Simulation summary

With r2SCAN, we obtain for MgZr3Cu4 [I4/mmm] (remark: metallic, and in good metals electrons carry most of the heat) a K/μ of 3.77, a speed of sound (longitudinal) of 4.79 km/s, a transverse speed of sound of 2.12 km/s, a v_m of 2.39 km/s, a Debye temperature of 279 K and a minimum phonon thermal conductivity of 0.77 W/m·K.
Calculations on CrCoNi6 [Amm2] with r2SCAN (remark: metallic, and in good metals electrons carry most of the heat) yield a K/μ of 1.93, a speed of sound (longitudinal) of 6.13 km/s, a transverse speed of sound of 3.39 km/s, a v_m of 3.78 km/s, a Debye temperature of 509 K and a minimum phonon thermal conductivity of 1.5 W/m·K.
With r2SCAN, we obtain for Cr3Pt [Pm-3n] (remark: metallic, and in good metals electrons carry most of the heat) a K/μ of 1.31, a speed of sound (longitudinal) of 4.87 km/s, a transverse speed of sound of 3.00 km/s, a v_m of 3.31 km/s, a Debye temperature of 409 K and a minimum phonon thermal conductivity of 1.0 W/m·K.
With r2SCAN+U, we obtain for CuMnTeO6 [P42nm] a K/μ of 2.61, a speed of sound (longitudinal) of 6.91 km/s, a transverse speed of sound of 3.48 km/s, a v_m of 3.90 km/s, a Debye temperature of 532 K and a minimum phonon thermal conductivity of 1.6 W/m·K.
Calculations on La5AgAu4 [P4/mmm] with r2SCAN (remark: metallic, and in good metals electrons carry most of the heat) yield a K/μ of 3.50, a speed of sound (longitudinal) of 3.09 km/s, a transverse speed of sound of 1.41 km/s, a v_m of 1.59 km/s, a Debye temperature of 157 K and a minimum phonon thermal conductivity of 0.36 W/m·K.
Calculations on La6InSn [P4/mmm] with r2SCAN (remark: metallic, and in good metals electrons carry most of the heat) yield a K/μ of 1.60, a speed of sound (longitudinal) of 3.24 km/s, a transverse speed of sound of 1.89 km/s, a v_m of 2.10 km/s, a Debye temperature of 196 K and a minimum phonon thermal conductivity of 0.38 W/m·K.
Calculations on Sc3P2Se [P-3m1] with r2SCAN (remark: metallic, and in good metals electrons carry most of the heat) yield a K/μ of 1.42, a speed of sound (longitudinal) of 6.89 km/s, a transverse speed of sound of 4.15 km/s, a v_m of 4.59 km/s, a Debye temperature of 509 K and a minimum phonon thermal conductivity of 1.2 W/m·K.
With r2SCAN, we obtain for RuRh6Ga [P4/mmm] (remark: metallic, and in good metals electrons carry most of the heat) a K/μ of 1.90, a speed of sound (longitudinal) of 6.15 km/s, a transverse speed of sound of 3.42 km/s, a v_m of 3.81 km/s, a Debye temperature of 473 K and a minimum phonon thermal conductivity of 1.3 W/m·K.
Calculations on Y3Rh2AuIn3 [P-62m] with r2SCAN (remark: metallic, and in good metals electrons carry most of the heat) yield a K/μ of 3.77, a speed of sound (longitudinal) of 3.98 km/s, a transverse speed of sound of 1.76 km/s, a v_m of 1.99 km/s, a Debye temperature of 212 K and a minimum phonon thermal conductivity of 0.54 W/m·K.
With r2SCAN, we obtain for Yb8Si11 [Imm2] (remark: metallic, and in good metals electrons carry most of the heat) a K/μ of 1.29, a speed of sound (longitudinal) of 4.31 km/s, a transverse speed of sound of 2.66 km/s, a v_m of 2.93 km/s, a Debye temperature of 320 K and a minimum phonon thermal conductivity of 0.72 W/m·K.
With r2SCAN, we obtain for MgZr(PO4)2·4H2O [P-1] a K/μ of 1.44, a speed of sound (longitudinal) of 5.66 km/s, a transverse speed of sound of 3.40 km/s, a v_m of 3.76 km/s, a Debye temperature of 523 K and a minimum phonon thermal conductivity of 1.5 W/m·K.
Calculations on Ca2Pt2Al3 [C2/m] with r2SCAN (remark: metallic, and in good metals electrons carry most of the heat) yield a K/μ of 1.69, a speed of sound (longitudinal) of 4.73 km/s, a transverse speed of sound of 2.72 km/s, a v_m of 3.02 km/s, a Debye temperature of 330 K and a minimum phonon thermal conductivity of 0.76 W/m·K.
With r2SCAN, we obtain for Rh4ZnGa3 [R-3m] (remark: metallic, and in good metals electrons carry most of the heat) a K/μ of 2.23, a speed of sound (longitudinal) of 5.64 km/s, a transverse speed of sound of 2.99 km/s, a v_m of 3.34 km/s, a Debye temperature of 418 K and a minimum phonon thermal conductivity of 1.1 W/m·K.
Calculations on MgVB4 [P6/mmm] with r2SCAN (remark: metallic, and in good metals electrons carry most of the heat) yield a K/μ of 1.09, a speed of sound (longitudinal) of 10.7 km/s, a transverse speed of sound of 6.89 km/s, a v_m of 7.56 km/s, a Debye temperature of 1094 K and a minimum phonon thermal conductivity of 3.2 W/m·K.
Calculations on LaMg9Ga3 [C2/m] with r2SCAN (remark: metallic, and in good metals electrons carry most of the heat) yield a K/μ of 1.51, a speed of sound (longitudinal) of 5.19 km/s, a transverse speed of sound of 3.08 km/s, a v_m of 3.41 km/s, a Debye temperature of 365 K and a minimum phonon thermal conductivity of 0.81 W/m·K.
Calculations on ordered Mg0.5Cd0.5Te [P-4m2] with r2SCAN+rVV10 yield a K/μ of 3.05, a speed of sound (longitudinal) of 3.48 km/s, a transverse speed of sound of 1.66 km/s, a v_m of 1.87 km/s, a Debye temperature of 172 K and a minimum phonon thermal conductivity of 0.36 W/m·K.